Simulation summary

SnSi5 in I-4m2, (100) surface plane, 4.0 Å film, hydrogen-capped
functional: HSE06@PBE
calculated lowest direct bandgap: 2.235 eV

SnGe3 in Pmn2_1
functional: DFT (PBE)
enthalpy of formation: 0.04 eV per atom

MoRuP in P-62m, (10-10) surface plane, 21.0 Å film
functional: PET-OMat-S (machine-learned potential)
surface energy γ: 2.49 J/m2

TaSnSe4 in P2/m, sheet, 3 layers
functional: DFT-LDA
density of states within about 0.2 eV of the Fermi energy: 0.417 states/eV per atom

Na3BaSr2P3 in Amm2
functional: DFT (PBE)
average electron effective mass: 0.16 mₑ

FeB4 in Pnnm, P substituting for B (6-fold site), 12.5% P
functional: DFT (PBEsol)
density of states within about 0.4 eV of the Fermi energy: 0.383 states/eV per atom
spin polarization around the Fermi energy: 1.55 %
net spin magnetization integrated over the cell: 0.439 μB
maximum site-projected spin moment: 0.561 μB

α-SnO in P4/nmm, sheet, 3 layers
functional: DFT-LDA
cleavage energy Ecl: 0.51 J/m2

TiIrSi2 in Pmc2_1, (010) surface plane, 4.7 Å film
functional: r2SCAN+rVV10
density of states within about 0.2 eV of the Fermi energy: 0.626 states/eV per atom

Sr4HfZrTi2O12 in Pmm2
functional: DFT (PBEsol)
ρ_calc: 5.768 g cm⁻³
mean nearest-neighbour (NN) spacing: 2.059 Å
unit cell dimension a: 5.713 Å
b-axis length: 7.922 Å
c lattice constant: 5.775 Å
mean nearest-neighbour (NN) distance of hafnium for a coordination number of 6: 2.043 Å

InGaSSe in Cm, isolated sheet, 2 layers
functional: r2SCAN+D3(BJ)
EA: 4.20 eV

YSc2N3 in Cmcm, carbon substituting for nitrogen (next to 4 Sc and 2 Y), 4.17% C
functional: optB88-vdW
remark: doubtful
net spin magnetization integrated over the cell: 0.223 μB
maximum site-projected spin moment: 0.052 μB

In3Ga2As3Sb2 in R3m, (11-20) surface plane, 4.4 Å film
functional: DFT (PBE)
surface energy γ: 0.31 J/m2

WMoS3Se in Pm, isolated sheet, 3 layers
functional: PBE+D3(BJ)
remark: doubtful
average electron effective mass: 0.51 mₑ

Si2CGe in P3m1, bismuth substituting for germanium, 1 in 9
functional: DFT-LDA
density of states within about 0.4 eV of the Fermi energy: 0.244 states/eV per atom

InAlPAs in P3m1, (11-20) surface, 8.2 Å film
functional: HSE06 hybrid DFT
ionisation energy: 5.89 eV

rutile VO2 in P42/mnm
functional: DFT (PBE)
density of states within about 0.2 eV of the Fermi energy: 0.514 states/eV per atom
spin polarization around the Fermi energy: 96.53 %
maximum site-projected spin moment: 1.051 μB